Simulation summary

Within r2SCAN+rVV10, hexagonal BaZrSe₃ is found to have an average volume per atom of 28 A^3/atom. HfSe₃ (P2₁/m, no. 11) was studied in HSE06+D3, where its net spin moment equals 0.0 μB/atom. BaPb (Cmcm, no. 63) was studied in isotropic Eliashberg theory in PBEsol, with spin-orbit coupling, where its isotropic Migdal–Eliashberg critical temperature including the spin-orbit interaction equals 0.0 K. NaAl5Ge (P4/nmm) was studied in GGA-PBEsol, where its average volume per atom equals 18 A^3/atom. Within r2SCAN+rVV10 with independent particles and r2SCAN+rVV10's gap, where absorption reaches 1 per μm, Mg₂P₂Se₆ (R3̄, no. 148) is found to have a photon energy at which the absorption coefficient reaches 1 μm⁻¹ of 2.90 eV. Within GGA-PBEsol, SrIn6Al (Fm-3m) is found to have a net spin moment of 0.0 μB/atom. Within r²SCAN, La₄Pt₃ (R3̄c, no. 167) (no spin) is found to have a heat of formation of -1.1 eV per atom. RbCu3Se2 (P-3m1) (element: Cu) was studied in PET-OMAD, harmonic (on a structure that the potential relaxed and DFT didn't), where its lowest zone-center optical phonon frequency (MLIP, imaginary shown as negative) equals 49 cm-1, its MLIP highest zone-center phonon frequency without the non-analytical correction equals 340 cm-1, its phonon ω_min over cell-doubling q (ML potential, < 0 if imaginary) equals 24 cm-1, its frequency of the most unstable phonon mode with a machine-learned interatomic potential (negative, or 0 if all modes are stable) equals 0 cm-1, its MLIP maximum phonon frequency equals 342 cm-1 and its average phonon frequency from a machine-learning interatomic potential equals 127 cm-1. RbAl₂TaO₆ (R3̄, no. 148) was studied in r²SCAN, where its net spin moment equals 0.0 μB/atom. Ra₂Pt₂I (P6₃/mmc, no. 194) was studied in r2SCAN+rVV10 (remark: the magnetic order is undecided), where its maximum local moment m_max equals 0.10 μB, its μ0M equals 0.01 T, its abs(P(EF)) equals 28 % and its min(E_non-FM) − EFM equals 1 meV per magnetic atom. Within r2SCAN+U, Gd₂MgFeO₆ (R3̄, no. 148) is found to have a maximum local moment m_max of 6.86 μB, a μ0M of 1.71 T and a min(E_non-FM) − EFM of 1 meV per magnetic atom. SrAgP (P6₃/mmc, no. 194) was studied in AMSET without the carriers' screening of phonons (r2SCAN's bands fitted to HSE06's, with spin-orbit coupling), where its μn at 600 K from AMSET equals 16 cm²/(V s), its AMSET-predicted Seebeck coefficient α at 600 K for 10¹⁹ cm⁻³ electron doping equals -491 μV/K, its n-type electrical conductivity from AMSET at a carrier density of 10¹⁹ cm⁻³ and T = 600 K equals 23 S/cm, its AMSET-calculated n-type mobility at 600 K along the axis with the second-highest mobility equals 21 cm²/(V s), its electron mobility at n = 10¹⁹ cm⁻³ and 600 K (AMSET) equals 14 cm²/(V s) and its polar optical phonon scattering rate of electrons in the pure crystal at 600 K equals 152.4 per ps.